Computed values

r2SCAN+rVV10 gives HfO<sub>2</sub>:Si in the polar orthorhombic phase at 12.5% cation substitution, the dopants filling adjacent (100) cation planes in turn (Hf<sub>28</sub>Si<sub>4</sub>O<sub>64</sub> simulation cell under stress-free conditions, homogeneous 180° switching with the roles of the ferroelectric and spacer layers reversed) an average relative displacement of anions and cations on polarization reversal of 0.387 Å and a path-averaged dynamical charge of the anion of -1.92 e.

r2SCAN+rVV10 gives wz-Ga<sub>0.75</sub>Sc<sub>0.25</sub>N with a cation-site La concentration of 4.17% (cell relaxed to zero stress, single Ga<sub>34</sub>Sc<sub>12</sub>La<sub>2</sub>N<sub>48</sub> SQS, all units switched together via the layered hexagonal phase) an average relative displacement of anions and cations on polarization reversal of 1.206 Å and a path-averaged dynamical charge of the anion of -3.00 e.

r2SCAN+rVV10 predicts that Pca2₁ Hf<sub>0.5</sub>Zr<sub>0.5</sub>O<sub>2</sub> with 6.25% Ti on the cation sites ((111) epitaxial film, biaxial strain of +1%, alloy modelled by one Hf<sub>15</sub>Zr<sub>15</sub>Ti<sub>2</sub>O<sub>64</sub> SQS, spatially uniform switching by oxygen transit through the metal planes, via Pbcm) has an average relative displacement of anions and cations on polarization reversal of 0.730 Å and a path-averaged dynamical charge of the anion of -2.04 e.

r2SCAN+rVV10 gives polar orthorhombic (Pca21) HfO2 with Mg on 3.12% of the cation sites and compensating vacancies on 1.56% of the O sites ((001) film at 0% biaxial strain, one quasi-random Hf31MgO63 cell, uniform polarization reversal through the tetragonal structure) (remark: the tetragonal structure is distorted) an average relative displacement of anions and cations on polarization reversal of 0.541 Å and a path-averaged dynamical charge of the anion of -1.95 e.

r2SCAN+rVV10 gives ZrO<sub>2</sub> (polar orthorhombic Pca2₁) doped with Y on 6.25% of the cation sublattice and charge-balanced by vacancies on 1.56% of O sites ((111) epitaxial film, biaxial strain of +2%, alloy modelled by one Zr<sub>30</sub>Y<sub>2</sub>O<sub>63</sub> SQS, spatially uniform switching by oxygen transit through the metal planes, via Pbcm) an average relative displacement of anions and cations on polarization reversal of 0.781 Å and a path-averaged dynamical charge of the anion of -2.01 e.

r2SCAN+rVV10 gives Pca2_1 ZrO<sub>2</sub>:Ge with 3.12% Ge on the cation sublattice and 3.12% uncompensated O vacancies on the O sublattice (zero stress, single Zr<sub>31</sub>GeO<sub>62</sub> SQS cell, homogeneous polarization switching with polar and spacer layers interchanged) an average relative displacement of anions and cations on polarization reversal of 0.550 Å and a path-averaged dynamical charge of the anion of -2.06 e.

r2SCAN+rVV10 gives polar orthorhombic (Pca21) Hf0.5Zr0.5O2 with Al on 6.25% of the cation sites and compensating vacancies on 1.56% of the O sites (stress-free, one quasi-random Hf15Zr15Al2O63 cell, uniform polarization reversal through the tetragonal structure) (remark: the tetragonal structure is distorted) an average relative displacement of anions and cations on polarization reversal of 0.463 Å and a path-averaged dynamical charge of the anion of -1.96 e.

r2SCAN+rVV10 predicts that wurtzite ZnO with uncompensated vacancies on 6.25% of the O sites (stress-free, Zn48O45 cell, uniform polarization reversal through the layered hexagonal structure) has an average relative displacement of anions and cations on polarization reversal of 1.231 Å and a path-averaged dynamical charge of the anion of -2.13 e.

r2SCAN+rVV10 gives polar orthorhombic (Pca21) HfO<sub>2</sub> with Sc on 6.25% of the cation sites and Nb on 6.25% of the cation sites (zero stress, single Hf<sub>28</sub>Sc<sub>2</sub>Nb<sub>2</sub>O<sub>64</sub> SQS cell, homogeneous polarization switching with polar and spacer layers interchanged) an average relative displacement of anions and cations on polarization reversal of 0.572 Å and a path-averaged dynamical charge of the anion of -1.96 e.

r2SCAN+rVV10 predicts that Hf<sub>0.5</sub>Zr<sub>0.5</sub>O<sub>2</sub> (polar orthorhombic Pca2₁) doped with Ca on 3.12% of the cation sublattice and charge-balanced by vacancies on 1.56% of O sites ((001) epitaxial film, biaxial strain of +1%, alloy modelled by one Zr<sub>16</sub>Hf<sub>15</sub>CaO<sub>63</sub> SQS, spatially uniform switching by oxygen transit through the metal planes, via Pbcm) has an average relative displacement of anions and cations on polarization reversal of 0.710 Å and a path-averaged dynamical charge of the anion of -2.04 e.

r2SCAN+rVV10 gives polar orthorhombic (Pca21) HfO2 with Ce on 6.25% of the cation sites, with the dopants filling adjacent cation planes in turn, normal to the polar phase's c axis (stress-free, Hf30Ce2O64 cell, uniform polarization reversal with oxygen crossing the cation planes, through Pbcm) an average relative displacement of anions and cations on polarization reversal of 0.708 Å and a path-averaged dynamical charge of the anion of -2.05 e.

r2SCAN+rVV10 predicts that wurtzite GaN with Dy on 8.33% of the cation sites (stress-free, one quasi-random Ga44Dy4N48 cell, uniform polarization reversal through the layered hexagonal structure) has an average relative displacement of anions and cations on polarization reversal of 1.260 Å and a path-averaged dynamical charge of the anion of -2.98 e.

r2SCAN+rVV10 gives polar orthorhombic (Pca21) ZrO2 with Sn on 6.25% of the cation sites and uncompensated vacancies on 1.56% of the O sites (stress-free, one quasi-random Zr30Sn2O63 cell, uniform polarization reversal with oxygen crossing the cation planes, through Pbcm) an average relative displacement of anions and cations on polarization reversal of 0.701 Å and a path-averaged dynamical charge of the anion of -2.06 e.

r2SCAN+rVV10 predicts that ZrO<sub>2</sub> (polar orthorhombic Pca2₁) doped with Yb on 6.25% of the cation sublattice and charge-balanced by vacancies on 1.56% of O sites (zero stress, single Zr<sub>30</sub>Yb<sub>2</sub>O<sub>63</sub> SQS cell, homogeneous polarization switching with polar and spacer layers interchanged) has an average relative displacement of anions and cations on polarization reversal of 0.530 Å and a path-averaged dynamical charge of the anion of -1.97 e.

r2SCAN+rVV10 predicts that polar orthorhombic (Pca21) Hf0.5Zr0.5O2 with La on 12.5% of the cation sites and compensating vacancies on 3.12% of the O sites (stress-free, one quasi-random Hf14Zr14La4O62 cell, uniform polarization reversal with oxygen crossing the cation planes, through Pbcm) (remark: includes an atom's hop to another site) has an average relative displacement of anions and cations on polarization reversal of 0.814 Å and a path-averaged dynamical charge of the anion of -2.01 e.

r2SCAN+rVV10 predicts that ZrO<sub>2</sub> (polar orthorhombic Pca2₁) doped with Gd on 6.25% of the cation sublattice and charge-balanced by vacancies on 1.56% of O sites (uniform switching through the tetragonal structure, (111) film, ε<sub>biax</sub> = 0%, one quasirandom Zr<sub>30</sub>Gd<sub>2</sub>O<sub>63</sub> cell) has an average relative displacement of anions and cations on polarization reversal of 0.522 Å and a path-averaged dynamical charge of the anion of -1.99 e.

r2SCAN+rVV10 gives polar orthorhombic (Pca21) ZrO<sub>2</sub> with In on 6.25% of the cation sites and Nb on 6.25% of the cation sites (zero stress, single Zr<sub>28</sub>In<sub>2</sub>Nb<sub>2</sub>O<sub>64</sub> SQS, homogeneous polarization switching via the tetragonal phase) an average relative displacement of anions and cations on polarization reversal of 0.572 Å and a path-averaged dynamical charge of the anion of -1.98 e.

r2SCAN+rVV10 predicts that polar orthorhombic (Pca21) HfO2 ((011) film at +1% biaxial strain, uniform polarization reversal through the tetragonal structure) (remark: the tetragonal structure is no minimum here, so the path may pass by others) has an average relative displacement of anions and cations on polarization reversal of 0.556 Å and a path-averaged dynamical charge of the anion of -1.93 e.

r2SCAN+rVV10 predicts that wz-GaN with a cation-site In concentration of 8.33% (cell relaxed to zero stress, single Ga<sub>44</sub>In<sub>4</sub>N<sub>48</sub> SQS, all units switched together via the layered hexagonal phase) has an average relative displacement of anions and cations on polarization reversal of 1.283 Å and a path-averaged dynamical charge of the anion of -2.97 e.

r2SCAN+rVV10 gives polar orthorhombic ZrO<sub>2</sub> (space group Pca2_1) with 12.5% of the cations replaced by Y and 6.25% of the anions replaced by F (0 GPa, one Zr<sub>28</sub>Y<sub>4</sub>O<sub>60</sub>F<sub>4</sub> quasirandom supercell, spatially uniform +P to −P switching, cross-plane oxygen motion through Pbcm) an average relative displacement of anions and cations on polarization reversal of 0.726 Å and a path-averaged dynamical charge of the anion of -1.88 e.

r2SCAN+rVV10 predicts that HfO<sub>2</sub> (polar orthorhombic Pca2₁) doped with Cd on 9.38% of the cation sublattice and charge-balanced by vacancies on 4.69% of O sites (0 GPa, one Hf<sub>29</sub>Cd<sub>3</sub>O<sub>61</sub> quasirandom supercell, spatially uniform +P to −P switching, cross-plane oxygen motion through Pbcm) (remark: includes an atom's hop to another site) has an average relative displacement of anions and cations on polarization reversal of 0.748 Å and a path-averaged dynamical charge of the anion of -2.01 e.

r2SCAN+rVV10 gives polar orthorhombic (Pca21) HfO<sub>2</sub> with In on 12.5% of the cation sites and Ta on 12.5% of the cation sites (zero stress, single Hf<sub>24</sub>In<sub>4</sub>Ta<sub>4</sub>O<sub>64</sub> SQS, homogeneous polarization switching via the tetragonal phase) (remark: the tetragonal structure is no minimum here, so the path may pass by others) an average relative displacement of anions and cations on polarization reversal of 0.564 Å and a path-averaged dynamical charge of the anion of -1.95 e.

r2SCAN+rVV10 gives Pca2₁ ZrO<sub>2</sub> with 6.25% Ge on the cation sites (0% biaxially strained (001) film, disorder represented by a single Zr<sub>30</sub>Ge<sub>2</sub>O<sub>64</sub> SQS, concerted polarization flip, polar and spacer layers exchanging roles) an average relative displacement of anions and cations on polarization reversal of 0.466 Å and a path-averaged dynamical charge of the anion of -1.94 e.

r2SCAN+rVV10 predicts that (Zn, Si)-codoped w-AlN with Zn on 8.33% and Si on 8.33% of cation sites ((0001)-oriented film at -3% epitaxial strain, biaxial, one Al<sub>40</sub>Zn<sub>4</sub>Si<sub>4</sub>N<sub>48</sub> special quasirandom structure, uniform switching through the hexagonal layered (h-BN-type) phase) has an average relative displacement of anions and cations on polarization reversal of 1.293 Å and a path-averaged dynamical charge of the anion of -2.90 e.

r2SCAN+rVV10 predicts that ZrO<sub>2</sub> (polar orthorhombic Pca2₁) doped with Zn on 3.12% of the cation sublattice and charge-balanced by vacancies on 1.56% of O sites (zero stress, single Zr<sub>31</sub>ZnO<sub>63</sub> SQS cell, homogeneous polarization switching with polar and spacer layers interchanged) has an average relative displacement of anions and cations on polarization reversal of 0.544 Å and a path-averaged dynamical charge of the anion of -1.97 e.

r2SCAN+rVV10 predicts that polar orthorhombic (Pca21) HfO<sub>2</sub> with In on 6.25% of the cation sites and Nb on 6.25% of the cation sites (0 GPa, one Hf<sub>28</sub>In<sub>2</sub>Nb<sub>2</sub>O<sub>64</sub> quasirandom supercell, spatially uniform +P to −P switching, cross-plane oxygen motion through Pbcm) has an average relative displacement of anions and cations on polarization reversal of 0.689 Å and a path-averaged dynamical charge of the anion of -2.04 e.

r2SCAN+rVV10 gives polar orthorhombic (Pca21) ZrO2 with La on 6.25% of the cation sites, Ge on 3.12% of the cation sites and compensating vacancies on 1.56% of the O sites (stress-free, one quasi-random Zr29La2GeO63 cell, uniform polarization reversal with oxygen crossing the cation planes, through Pbcm) an average relative displacement of anions and cations on polarization reversal of 0.801 Å and a path-averaged dynamical charge of the anion of -2.00 e.

r2SCAN+rVV10 gives O-deficient orthorhombic Pca2_1 Hf<sub>0.75</sub>Zr<sub>0.25</sub>O<sub>2</sub> with uncompensated vacancies on 1.56% of the O sites (zero stress, single Hf<sub>24</sub>Zr<sub>8</sub>O<sub>63</sub> SQS, homogeneous polarization switching via the tetragonal phase) an average relative displacement of anions and cations on polarization reversal of 0.589 Å and a path-averaged dynamical charge of the anion of -1.95 e.

r2SCAN+rVV10 gives Pca2₁ ZrO<sub>2</sub> with 12.5% Ce on the cation sites (zero stress, single Zr<sub>28</sub>Ce<sub>4</sub>O<sub>64</sub> SQS, homogeneous polarization switching via the tetragonal phase) an average relative displacement of anions and cations on polarization reversal of 0.532 Å and a path-averaged dynamical charge of the anion of -1.95 e.

r2SCAN+rVV10 predicts that wurtzite ZnO with Na on 4.17% of the cation sites and Sc on 4.17% of the cation sites (stress-free, one quasi-random Zn44Na2Sc2O48 cell, uniform polarization reversal through the layered hexagonal structure) has an average relative displacement of anions and cations on polarization reversal of 1.228 Å and a path-averaged dynamical charge of the anion of -2.00 e.

r2SCAN+rVV10 predicts that HfO<sub>2</sub> (polar orthorhombic Pca2₁) doped with Ba on 3.12% of the cation sublattice and charge-balanced by vacancies on 1.56% of O sites ((111) epitaxial film, biaxial strain of -2%, alloy modelled by one Hf<sub>31</sub>BaO<sub>63</sub> SQS, spatially uniform switching by oxygen transit through the metal planes, via Pbcm) has an average relative displacement of anions and cations on polarization reversal of 0.629 Å and a path-averaged dynamical charge of the anion of -2.05 e.

r2SCAN+rVV10 gives polar orthorhombic (Pca21) Hf0.5Zr0.5O2 with Si on 3.12% of the cation sites and uncompensated vacancies on 1.56% of the O sites (stress-free, one quasi-random Zr16Hf15SiO63 cell, uniform polarization reversal with oxygen crossing the cation planes, through Pbcm) an average relative displacement of anions and cations on polarization reversal of 0.718 Å and a path-averaged dynamical charge of the anion of -2.07 e.